{"compound": "Sn2ZnO3", "space_group": "P21/m", "method": "LAK", "electron effective mass m* [mₑ]": 1.14}
{"compound": "ZnAl2O4 spinel", "space_group": "Fd-3m", "system": "-1% uniaxial strain along [110]", "method": "LAK", "electron effective mass m* [mₑ]": 0.38}
{"compound": "Al₃Ga₂Sc₃P₈", "space_group": "Cmm2, #35", "method": "r2SCAN", "electron effective mass m* [mₑ]": 0.37}
{"compound": "Bi₂MgBa₂", "space_group": "Cmc2₁, #36", "method": "BLYP", "electron effective mass m* [mₑ]": 0.09}